Computed values

formula	case	functional	remark	initial-state Ga 1s binding energy relative to the average for gallium in the defect-free film [eV]	initial-state ΔBE(Ga 1s) vs. the same atom without the defect [eV]
amorphous InGaZnO4 (cooled at 3 K/ps)	Ga atom (bonded to 5 O; 3.55 Å from the defect) at interstitial H (charge -1; as H on metal; nearest metals In at 1.8 Å, Zn at 1.9 Å, Zn at 2.1 Å, Zn at 2.3 Å and In at 3.2 Å)	r2SCAN meta-GGA	not checked against measurements; a learned potential made the glass; usually not the lowest form at this charge; includes a lasting rearrangement of the glass; without the cell's charged background, about 0.2 eV higher per unit of positive charge; with the core hole its sign may differ	-0.40	-0.01